Computed values

According to r2SCAN meta-GGA, SrSnS3 (Pm-3m) has an E_f of -1.0 eV/atom.
According to PET-OMat-S+D3(BJ) (machine-learned potential), RbAlS2 (P42/m) has an E_f of -1.3 eV/atom.
According to DFT (PBEsol), Ti4Si3Ge (P2/m) has an E_f of -0.6 eV/atom.
According to r2SCAN+rVV10, Sc2AsPO6 (R3m) (remark: doubtful: it includes the strain energy of another functional's geometry) has an E_f of -2.7 eV/atom.
According to r2SCAN meta-GGA, Ru6CoAl (Pm-3) has an E_f of 0.2 eV/atom.
According to PET-OMAD-S (machine-learned potential), Ge6SSe3Te2 (P3m1) has an E_f of -0.2 eV/atom.
At the SevenNet-l3i5 (machine-learned potential) level, Ta5WMo6 (Immm) shows an E_f of -0.2 eV/atom.
At the BLYP level, Co2N (dicobalt nitride) (P42/mnm) shows an E_f of 0.0 eV/atom.
According to DFT (PBEsol), Au5InF8 (C2/m) (remark: doubtful: it relaxed to a cell whose proportions differ from the given one's by over 8%) has an E_f of -0.9 eV/atom.
According to PET-MAD-S 1.6 (machine-learned potential), AuHg2InS4 (Cm) has an E_f of -0.3 eV/atom.
According to PET-OMat-S (machine-learned potential), Co2Ag2Cu (I4mm) has an E_f of 0.2 eV/atom.
At the rev-vdW-DF2 level, Ta3Pd (Cmmm) (remark: doubtful: it includes the strain energy of another functional's geometry) shows an E_f of -0.2 eV/atom.
According to r2SCAN+rVV10, Sc2Te3 (scandium sesquitelluride) (R-3c) (remark: doubtful: it includes the strain energy of another functional's geometry) has an E_f of -1.4 eV/atom.
According to r2SCAN meta-GGA, Mo2Ir3Co3 (Pm) has an E_f of -0.2 eV/atom.
According to DFT (PBEsol), BaCo2Cl6 (P-31m) has an E_f of -1.2 eV/atom.
At the r2SCAN meta-GGA level, MgAs2 (Cmce) shows an E_f of -0.4 eV/atom.